First-principles data

1. Tl$_2$Ta$_4$O$_{11}$ [R$\bar{3}$c, #167]: HSE computed band gap 3.19 eV
2. Ga$_4$As$_2$O$_9$ [Pbam, #55]: r²SCAN volume 12.3 Å³/atom
3. YBi$_{22}$MoAs$_8$Te$_{24}$(010) [Cm, #8]: r2SCAN+rVV10 (remark: perhaps lowered by a distortion) surface energy 0.42 J/m2
4. TiZnGa$_2$ [Pmma, #51], H in an interstitial position (H$_\text{i}$): r²SCAN binding energy of one added H atom -0.92 eV, volume that one added H atom takes up 3.5 Å³, change of the cell's net moment with one H atom added 0.00 μB
5. YBi$_3$O$_6$ [Ia$\bar{3}$, #206]: r2SCAN+U energy of formation -1.94 eV/atom
6. MoReN [Pnnm, #58]: r²SCAN energy of formation -0.30 eV/atom
7. Bi$_{31}$RuO$_{48}$ [R3, #146]: r²SCAN (remark: the magnetic order is undecided) largest atomic moment 0.60 μB, magnetisation 0.01 T, lead of parallel spins over the best other order 0.0 meV per magnetic atom
8. Cu$_2$Te [C2/m, #12]: LDA volume 17.6 Å³/atom
9. RbLiO$_2$ [C2/m, #12]: r2SCANh computed least direct gap 4.17 eV, computed band gap with spin-orbit coupling 4.17 eV, density 3.68 g/cm³
10. WPtAg(001) [I4mm, #107]: RPA, on RPBE's structures adsorption energy of CO in the RPA -0.12 eV
11. ScZr$_3$Si$_4$Te$_4$ [P4mm, #99]: r2SCAN+rVV10 density 5.84 g/cm³, energy above competing phases 61 meV/atom, cohesive energy 5.18 eV/atom, states at Fermi level 0.27 per eV per atom
12. ThRu$_2$Ge$_2$ [I4/mmm, #139]: r²SCAN volume 18.2 Å³/atom
13. CsBa$_3$(CN$_2$)(N$_3$)F$_4$(001) [Cmme, #67]: r2SCAN+rVV10 semilocal ionisation energy 1.88 eV, semilocal electron affinity -1.24 eV
14. Y2Te2Se [R-3m]: optB86b-vdW energy of formation -1.54 eV/atom
15. CaTiN$_2$ [Cmc2$_1$, #36]: r²SCAN bulk modulus 115 GPa
16. Y3CoSi3I [R3m]: r²SCAN net moment 0.00 μB/atom
17. CsIr$_2$B$_2$ [P4/mmm, #123]: r2SCAN+rVV10 shear modulus 50 GPa, Young's modulus 125 GPa
18. KAg$_3$GaTa$_3$O$_{12}$ [P2$_1$/m, #11]: GGA-PBEsol energy of formation -1.89 eV/atom
19. YCoC [P4$_2$/mmc, #131]: r²SCAN net moment 0.00 μB/atom
20. NaBe7Ge7PN16 [P1]: r2SCANh net moment 0.00 μB/atom
21. Ba$_3$SrZr$_2$Nb$_2$O$_{12}$ [P$\bar{3}$, #147]: r²SCAN density 5.90 g/cm³, energy above competing phases 118 meV/atom, cohesive energy 6.55 eV/atom
22. MgMnSiO4 [Pnma]: r2SCAN+U overpotential of oxygen evolution 0.65 V, free energy of the step from OH to O 1.88 eV, free energy of adsorbed OH 0.43 eV, distance from 1.6 eV of the free energy of the step from OH to O 0.28 eV
23. InGa2S4 [P1]: r2SCAN+rVV10 energy of formation -0.76 eV/atom
24. SiN [P63/mmc]: r²SCAN energy of formation -0.82 eV/atom
25. Ni$_9$SiTe$_2$ [P$\bar{4}$m2, #115]: r²SCAN computed band gap 0.00 eV
26. MgZnBe$_2$Se$_4$ [Pc, #7]: r2SCAN+rVV10 bulk modulus 69 GPa
27. CoRu$_2$Si$_3$ [P2$_1$2$_1$2$_1$, #19]: r²SCAN bulk modulus 221 GPa
28. Li$_2$Sc$_3$Zr$_5$N$_9$(100) [Pm, #6]: r²SCAN surface energy 1.31 J/m2
29. Nb2PtTe6 [C2/m], (40-3) surface: r2SCAN+D4 work function 4.88 eV
30. As2 K1 Li1 Mn1 O6 [P21]: r2SCAN+U volume 16.1 Å³/atom
31. K$_2$B$_3$C$_{13}$ [P6/mmm, #191], compare: mixture: GGA-PBEsol volume in PBEsol 13.32 Å³ per atom, formation energy in PBEsol -0.065 eV per atom
32. ScTi$_5$NbN$_7$ [R$\bar{3}$m, #166]: GGA-PBEsol energy of formation -1.87 eV/atom